Formula & Space group & Functional & Result \\
\hline
HfAg$_2$Cs$_2$Te$_4$ & C222 & r²SCAN+rVV10 & m$_e$* along a 0.43 m₀; electron m* (∥ c) 0.58 m₀; electron effective mass along the b axis 0.72 m₀ \\
TaCa$_2$Li$_3$O$_6$ & C2/m & DFT (r2SCAN) & electron eff. mass (5° off the (100) normal) 1.5 m₀; electron effective mass along the b axis 1.8 m₀; electron m* at 5° relative to the c axis 2.0 m₀ \\
ErP$_5$O$_{14}$ & Pnma & DFT (r2SCAN) & electron effective mass along the b axis 0.51 m₀; electron m* (∥ c) 0.55 m₀; m$_e$* along a 0.57 m₀ \\
SmTbEr2N4 & P2/m & DFT (r2SCAN) & m$_e$* at 6° from [101] 0.19 m₀; m$_e$* perpendicular to that axis 0.18 m₀ \\
C$_{12}$H$_{12}$N$_4$O$_3$ & P$\bar{1}$ & r²SCAN+rVV10 & m$_e$* at 3° from [01$\bar{1}$] 0.88 m₀; m$_e$* at 6° from [011] 6.8 m₀; electron eff. mass (4° off the (100) normal) 9.9 m₀ \\
IrRbCsF$_6$ & P312 & DFT (r2SCAN) & electron mass m* in the basal (ab) plane 49 m₀; electron m* (∥ c) 16 m₀ \\
Rh$_2$MnNa$_3$S$_6$ & C2/m & DFT (r2SCAN) & electron effective mass along the b axis 3.0 m₀; m$_e$* along a 9.1 m₀ \\
NpMgK$_2$Se$_4$ & P2/m & r²SCAN+rVV10 & electron effective mass along the b axis 5.0 m₀ \\